According to LAK on r²SCAN geometries, a Zn atom (bonded to 4 O; 2.45 Å from the defect) at an O vacancy holding one H (charge +1; as H on metal; the missing O was bonded to 3 Ga and 1 Zn; nearest metals Ga at 2.1 Å, Zn at 2.2 Å, Ga at 2.4 Å, Ga at 2.5 Å and Ga at 3.1 Å) in a-InGaZnO4 at a low density of 5.53 g/cm³ (remark: such values missed their lab check; a learned potential made the glass; the structure isn't a minimum in HSE06) has a C_Q(⁶⁷Zn) of 20.8 MHz.